First-principles data

DFT (r2SCAN) predicts that Li2Sr2Ge3 (Cmcm) has an average Bader charge of Li of 0.85 e, an average Bader charge of Sr of 1.35 e and an average Bader charge of Ge of -1.46 e.
DFT (r2SCAN) gives tetragonal Rh-Pt-Cu compound RhPt₂Cu (#139) an interband contribution to ε_2 at 3 eV of 14 and an interband contribution to ε_2 at 5 eV of 5.2.
r2SCAN shifted to the HSE06 gap gives monoclinic Na₂NbOF₅ (#8) a principal index of refraction at λ = 589 nm with vibration direction 35° from c of 1.50, a refractive index along the b axis at 589 nm of 1.50 and a 589 nm refractive index along an indicatrix axis inclined at 36° to a of 1.67.
DFT (r2SCAN) predicts that tetragonal Ba₂LaCu₂VO₈ (#123) has an average volume per atom of 12.9 Å3/atom.